Calculated properties

diamond-cubic Ge, substitutional yttrium (Y_Ge), at the measured lattice, charge -1 / DFT (r2SCAN) (remark: such values missed their lab check; one k-point can split like atoms by about 0.3 eV) / initial-state shift in Ge 2p core-electron binding energy (ΔCEBE) from its perfect-crystal value, for a single atom 1.5 Å from the defect center: -0.56 eV / initial-state Ge 2p core-level shift (CLS) in binding energy vs. pristine bulk, mean over 3 atoms 2.5 Å from the defect centre: -0.23 eV / initial-state Ge 2p core-level shift (CLS) in binding energy vs. pristine bulk, mean over 3 atoms 3.9 Å from the defect centre: -0.82 eV / initial-state Ge 2p core-level shift (CLS) in binding energy vs. pristine bulk, mean over 5 atoms 4.0 Å from the defect centre: -0.11 eV / initial-state Ge 2p core-level shift (CLS) in binding energy vs. pristine bulk, mean over 2 atoms 4.6 Å from the defect centre: -0.08 eV / mean Ge 2p BE shift vs. defect-free bulk in the initial-state approximation (4 atoms 4.7 Å from the defect centre, lower-valued of 2 groups at this distance): -0.28 eV